Calculated properties

When orthorhombic Pca2_1 ZrO2 with Y and Gd on 3.12% and 3.12% of the cation sites and compensating V_O on 1.56% of the O sites (at zero stress, single quasirandom Zr30YGdO63 supercell without domain walls, tensor axes: 1 long axis, 3 along P (P = 0 in fluorite)) is calculated with r²SCAN+rVV10 (remark: not checked against measurements), the stiffness tensor element c44 is 82 GPa, the stiffness tensor element c55 is 77 GPa and the stiffness tensor element c66 is 111 GPa. We ran hybrid DFT (HSE06) on the nitrogen-gallium pair (N_O–Ga_Zr) in baddeleyite (ZrO2) (charge +3, spin 1/2, on the O site with 3 Zr at a mean 2.09 Å, about C1 symmetry, nucleus: Zr with 6 O at 2.00 to 2.29 Å and 1 N at 2.79 Å, 2.79 Å from the atom with the most spin) and found that its CQ(⁹¹Zr) is 57.7 MHz, its asymmetry parameter of the electric-field-gradient (EFG) tensor is 0.32, its local spin population from Voronoi analysis is 0.015 electrons and its d-orbital spin population in the atom's PAW sphere is 0.009 electrons. We ran r²SCAN + T-matrix and Boltzmann transport on P on O's site in monoclinic HfO2 [P21/c] (threefold O site, charge +1, P relaxed off the site, like an interstitial beside a vacancy, no free-carrier scattering, 1e20 defects/cm³, averaged over directions) (remark: this method missed its lab check on dopants that give free carriers; the host's anharmonic force constants fit less well than usual) and found that its LTC at 300 K with the defect modelled solely by its mass difference ΔM is 12.9 W/m-K. When gaseous MoCl4(thf)2 (name: tetrachlorobis(tetrahydrofuran)molybdenum) is calculated with G0W0@ωB97X-D3(BJ)//ωB97X-D3(BJ) (remark: not checked against measurements), the vertical ionization energy from occupied level 1 (counted from the HOMO, degenerate levels as one) is 7.9 eV, the vertical ionization energy from occupied level 2 (counted from the HOMO, degenerate levels as one) is 8.3 eV, the vertical ionization energy from occupied level 3 (counted from the HOMO, degenerate levels as one) is 9.3 eV, the vertical ionization energy from occupied level 4 (counted from the HOMO, degenerate levels as one) is 9.6 eV, the vertical ionization energy from occupied level 5 (counted from the HOMO, degenerate levels as one) is 10.0 eV and the vertical ionization energy from occupied level 6 (counted from the HOMO, degenerate levels as one) is 10.1 eV. We ran rev-vdW-DF2 on the reaction SiH4* → SiH3* + H* on Si-terminated tetragonal MoSi2(112) precovered with 3.6 (Cp) per nm² (1.65 nm² cell) (remark: this method missed its lab check on clean surfaces' barriers; the layer rearranges into a higher form than its reference, and a lower one may exist; the barrier may be too high, as the path starts above the reactants' lowest state; the search may have missed a lower arrangement of the layer) and found that its reverse activation barrier from the separately adsorbed products is 1.31 eV. When a C atom (in a molecule with no bond to the surface; bonded to 2 H, N and C) of intact adsorbed (3-aminopropyl)triethoxysilane on α-cristobalite SiO2(101) with 2.4 OSiMe3 and 2.4 OH per nm² (coverage 0.61 per nm²) is calculated with HSE06 ΔSCF on r²SCAN+rVV10 geometries (remark: its lab check passed, but had no case like this; one of several forms of this termination), the C 1s binding energy (referenced to the vacuum level of the adsorbate-free surface, calibrated to one measured line) is 290.47 eV. When rhenium substituting for titanium in antiferrodistortive SrTiO3 (charge +1, spin 1, about C1 symmetry, nucleus: O with 1 Ti at 1.97 Å, 1 Re at 1.98 Å and 2 Sr at 2.72 to 2.73 Å, 1.98 Å from the atom with the most spin) is calculated with r²SCAN on HSE06 geometries (remark: some of the distortion may be the host's own), the oxygen-17 quadrupole coupling constant (QCC) is -3.17 MHz and the local spin population from Voronoi analysis is 0.105 electrons. We ran r²SCAN ΔSCF on r²SCAN+rVV10 geometries on a Cl atom (bonded to Si of the surface; one of 2 alike) of reacted AlCl3 (split into AlCl (on N) and 2 × Cl (on Si)) on bare β-Si3N4 (10-10) surface (adsorption density 0.76 nm⁻²) (remark: not checked against measurements; other products may be lower) and found that its Cl 2p3/2 core-electron binding energy shift (ΔCEBE) relative to Cl bound to Al in an isolated AlCl3 molecule is -0.96 eV, its initial-state term of ΔEB(Cl 2p3/2) relative to Cl attached to Al in AlCl3 gas is 0.28 eV and its screening contribution to the Cl 2p3/2 binding energy shift with respect to Cl bound to Al in gaseous AlCl3 is -1.24 eV. When Cu on Al's site in α-Al2O3 [R-3c] (net spin 2 μB at charge 0 and 1 μB at charge -1) is calculated with DD-r²SCAN + one-dimensional multiphonon theory with HSE06 coupling (remark: other routes probably dominate; such values missed their lab check badly, and real capture can be far faster), the hole-capture cross section of the -1 charge state at 300 K, direct multiphonon process is 2e-23 cm². When a 0°-aligned CaI2 van der Waals bilayer with no lateral offset (AbC AbC) (stacking listed bottom to top, anions in uppercase) is calculated with rev-vdW-DF2 (remark: not checked against measurements), the interlayer shear mode of rigid layers is 12.9 1/cm and the interlayer breathing frequency ωLB in the rigid-layer model is 24.6 1/cm. We ran rev-vdW-DF2 on the reaction Cu(hfac)2(g) + 2 Al(CH3CH(CH2)CH3)3(g) → CuAl2(s) + 3/2 CF3CHCHC(CF3)O(g) + 6 CH3C(CH2)CH3(g) + 5/2 CO(g) + H2(g) + 3 HF(g) (hfac: hexafluoroacetylacetonate) (remark: this method missed its lab check, putting depositions too far uphill) and found that its E_elec(products) − E_elec(reactants) is 4.39 eV, its thermodynamic driving force as ΔG of reaction at 200 °C, each gas at 1 bar is -4.88 eV, its thermodynamic driving force as ΔG of reaction at 300 °C, each gas at 1 bar is -6.63 eV and its thermodynamic driving force as ΔG of reaction at 400 °C, each gas at 1 bar is -8.37 eV. When niobium substituting for zinc in MgZnO2 [Pmc2_1] (chemically ordered alloy) is calculated with DFT (r2SCAN) (remark: the spin is unsure), the number of unpaired electrons per defect of charge +3 is 0.0, the number of unpaired electrons per defect of charge +2 is 1, the number of unpaired electrons per defect of charge +1 is 2, the Nb local moment for q = +2 (PAW sphere) is 0.75 Bohr magnetons and the Nb local moment for q = +1 (PAW sphere) is 1.49 Bohr magnetons. We ran rev-vdW-DF2 on the band of the Ge-H stretch of GeH bonded to three Ge (the lower in wavenumber of 2 such; 2 modes per cell) at the reacting site after the step Ge-H* + SiMe3(NMe2) → Ge-SiMe3* + HNMe2 on Ge(111), with one H on each top Ge atom (1.2 nm² cell) (remark: the product may have lower forms) and found that its intensity-weighted harmonic frequency ΣI_iω_i/ΣI_i is 1931 1/cm. We ran r²SCAN+rVV10 on a reorganized amorphous Ta2O5 surface with OH termination after HCl adsorption to a coverage of 6.3 nm⁻² (lateral cell area of 1.27 nm²) (remark: a rebuilt layer, which a real surface needn't reach; one patch of a glass that a learned potential made; the starting surface has a lower form) and found that its mean net atomic charge (Bader) of added H with 1 O neighbors is 0.64 e and its mean H-O bond length for added H bonded to 1 O is 0.999 Å. We ran hybrid DFT (HSE06) on Si on C's site next to interstitial F in 4H-SiC [P63mc] (on the hexagonal site of C, net spin 0 μB at charge +1 and 1 μB at charge 0, in a metastable form at charge +1) (remark: one charge is never the lowest (negative U); the carrier changes its orbital on the way; one vibration describes it poorly; from an extrapolated curve; such barriers missed their lab check, and real ones can be far lower) and found that its classical barrier to electron trapping by the defect in charge state +1, from configuration-coordinate curves is 0.14 eV, its Marcus barrier for electron capture in charge state +1 is 0.05 eV and its hole capture barrier from Marcus theory (initial charge state 0) is 0.00 eV. We ran r²SCAN+rVV10 on the reaction Si-Si + CH3OH → Si-OCH3 + H-Si of one molecule with one Si-Si bond in hydrogenated amorphous silicon, with 10% H (modelled as H12Si108) (at one 2.29 Å bond picked as typical, with the attacked Si bonded to 2 H and 2 Si, and the leaving Si to 4 Si at angles of 101°, 103° and 132° to the bond) (remark: a learned potential made the glass; other bonds change too; some cells of the glass have a lower form; the highest of 2 saddles; the attacked bond doesn't fully break; a higher saddle may lie on the way) and found that its zero-point energy correction to the transition-state energy relative to the free gas and the empty glass is -0.11 eV. We ran transition-state theory on r²SCAN+rVV10 on the etch step (*Si)2(*SiF)GeF + HF(g) → (*Si)2GeF2 + *SiHF (HF breaking the Ge-Si dimer bond; Ge in place of the reacting Si atom) on Si(100)-(2×1), with one F on each dimer atom (1.18 nm² cell) (remark: this method missed its lab check on barriers) and found that its log10 of the rate constant (s⁻¹) from the adsorbed state at 25 °C is -15.0, its log10 of the rate constant (s⁻¹) from the adsorbed state at 250 °C is -3.0 and its log10 of the rate constant (s⁻¹) from the adsorbed state at 600 °C is 3.4. When the zinc-nitrogen pair (Zn_In–N_O) in cubic In2O3 (charge +1, spin 1/2, on the In site with 6 O at a mean 2.19 Å, about C1 symmetry, nucleus: N with 1 O at 1.37 Å and 2 In at 2.27 to 2.29 Å, part of the defect and with the most spin) is calculated with r²SCAN on HSE06 geometries, the CQ(¹⁴N) is -5.69 MHz and the local spin population from Voronoi analysis is 0.657 electrons. We ran DFT (r2SCAN) on an In atom (neighbours O at 2.12, 2.15, 2.16, 2.17, 2.32 and 2.43 Å; nearest metal Ga at 3.02 Å; 4.3 Å from the defect) at an O vacancy holding one H (charge 0; as H on metal; the missing O was bonded to 3 In and 1 Zn; nearest metals In at 2.0 Å, In at 2.1 Å, In at 2.4 Å, Zn at 2.5 Å and Zn at 3.5 Å) in amorphous In-Ga-Zn oxide (In:Ga:Zn = 2:1:1) (remark: a learned potential made the glass; it may ionize in a larger cell; this form is never the stable one in HSE06) and found that its atomic s spin population ρs in the PAW sphere is 0.005 electrons, its l = 1 projected spin population in the atom's PAW augmentation sphere is 0.000 electrons and its d-orbital spin population in the atom's PAW sphere is 0.000 electrons. When the reaction AlH3(N(CH3)3)* → AlH3* + N(CH3)3* on Ru(0001) precovered with 2.5 acac per nm² (1.59 nm² cell, acac: acetylacetonate) is calculated with RPBE//rev-vdW-DF2 (remark: the barrier may be too high, as the path starts above the reactants' lowest state; only an estimate, as no saddle converged), the transition-state energy relative to the adsorbed reactant is 1.21 eV and the transition-state energy relative to the gas-phase reactant is -0.39 eV. When an O atom (bonded to 2 In and 2 Zn; 3.94 Å from the defect) at interstitial H (charge -1; as a hydroxyl; nearest metals Zn at 2.5 Å, Zn at 2.6 Å, Zn at 2.6 Å, In at 2.7 Å and In at 2.7 Å) in In-Zn-O in the amorphous phase (In:Zn at. ratio 1:2) is calculated with DFT (r2SCAN) (remark: such values missed their lab check; a learned potential made the glass; it may ionize in a larger cell; metals trap two of the electrons, and in HSE06 such forms are almost never as stable as charge +1; includes a lasting rearrangement of the glass), the ¹⁷O C_Q is -1.11 MHz and the EFG tensor asymmetry is 0.87. We ran ωB97M-V/SMD//B3LYP-D4 on the aqueous oxidation of the Si-H bond of SiH(NH2)2-H (a cluster model of hydrogen-rich nitride or polysilazane) by HO2⁻ (3 further explicit waters, etchant at 1 mol/L, multistep oxidation) (remark: this method missed its lab check) and found that its ΔE_elec of the adduct intermediate Int3 vs. separated reactants is -95.9 kJ mol⁻¹ and its electronic energy of the post-reaction complex with respect to the separated reactants is -504.1 kJ mol⁻¹. We ran DFT (r2SCAN) on interfacial diffusion of Mg at the Cu(111)/α-quartz SiO2(0001) coincidence interface with O termination (4:1 heterointerface supercell, azimuthal angle 0°, misfit strain of 2.8% and 2.8% accommodated in SiO2) (remark: this method missed its lab check; an idealized interface) and found that its energy of the Mg_Cu–V_Cu pair relative to the most stable Mg state there is 0.00 eV and its energy difference between the Mg interstitial or interstitialcy and the most stable state of Mg there is 0.42 eV. We ran HISS on interstitial O near the interface of amorphous HfO2 on amorphous In2O3 (2.3 Å into the amorphous In2O3 from interface 2, bonded to 1 In + 1 O at charge +2, bonded to 3 In at charge -2) (remark: one site in one model; not converged with the cell's size; the same calculation in HSE06 missed its lab check) and found that its effective correlation energy U for defect charge q = +1 is 0.34 eV. We ran r²SCAN+rVV10 on r²SCAN geometries on an excess Cr atom in non-crystalline Si3N4 (εF = Eg/2, referenced to the VBM) (remark: not checked against measurements; a learned potential made the glass; no lower charge was tried; the guest binds to a flaw of the glass in some cells) and found that its minimum-energy charge state q is 0.00 e. We ran r²SCAN with semicore states on a Zn atom (bonded to 4 O at 1.88 to 2.14 Å) in amorphous Ga-Zn oxide (Ga:Zn = 1:5) (defect-free, quenched sample 3) (remark: such values missed their lab check; a learned potential made the glass) and found that its C_Q(⁶⁷Zn) is 27.7 MHz. When wurtzite GaN with P on 4.17% of the anion sites (stress-free, Ga48P2N46 cell, uniform polarization reversal through the layered hexagonal structure) is calculated with r²SCAN+rVV10, the saddle-point volume per cation site is 23.00 Å³, the c/a (TS) is 1.452 and the theoretical electronic band gap (at the transition state) is 1.68 eV. When a Zn atom (bonded to 5 O at 1.95 to 2.33 Å) in In-Zn-O in the amorphous phase (In:Zn at. ratio 1:5) (sample 6, generated by quenching, no defect introduced) is calculated with r²SCAN with semicore states (remark: such values missed their lab check; a learned potential made the glass), the C_Q(⁶⁷Zn) is -15.8 MHz. We ran ωB97M-V/SMD//B3LYP-D4 on the second transition state in the aqueous cleavage of the Si-Si bond of SiF3-SiF3 (a cluster model of silicon) by water (3 further explicit waters, in pure water, associative path; at this point: Si-O breaks and H transfer) and found that its WBI of the Si–Si bond to the leaving group is 0.80, its q_IAO(central Si) is 1.61 e and its leaving-silicon IAO charge is 1.54 e. We ran DFT (r2SCAN) on a Ga atom (neighbours O at 1.86, 1.95, 1.97 and 2.09 Å; H at 1.65 Å; nearest metal Ga at 2.95 Å; 1.65 Å from the defect) at an O vacancy holding one H (charge +1; as H on metal; the missing O was bonded to 3 Ga; nearest metals Ga at 1.9 Å, Ga at 2.1 Å, Ga at 2.1 Å, Ga at 3.0 Å and Ga at 3.2 Å) in Ga2O3 in the amorphous phase (remark: such values missed their lab check; a learned potential made the glass) and found that its ⁷¹Ga C_Q is -15.4 MHz and its EFG tensor asymmetry is 0.32. When a Zn atom (bonded to 4 O; 3.39 Å from the defect) at an O vacancy (charge +2; the missing O was bonded to 2 In and 1 Zn; nearest metals In at 2.4 Å, In at 2.4 Å, Zn at 2.7 Å, Zn at 3.0 Å and Zn at 3.4 Å) in In-Zn-O in the amorphous phase (In:Zn at. ratio 1:3) is calculated with HSE06 on r²SCAN geometries (remark: such values missed their lab check; a learned potential made the glass), the C_Q(⁶⁷Zn) is 22.4 MHz. When the aqueous cleavage of the Si-C bond of SiF3-C2H5 (a cluster model of a low-k film, as made or after a plasma) by water (associative mechanism in pure water, 3 extra explicit H2O, alternative to the lowest-energy path found) is calculated with ωB97M-V/C-PCM//B3LYP-D4 (remark: this method missed its lab check), the overall free-energy barrier ΔG‡ (25 °C, largest climb from the reactants or any earlier minimum) is 155.1 kJ mol⁻¹.